Computed values

## Pd7Ir [Fm-3m]
DFT (PBEsol) results
remark: without LO-TO splitting
highest-frequency Γ mode without LO–TO splitting: 241 1/cm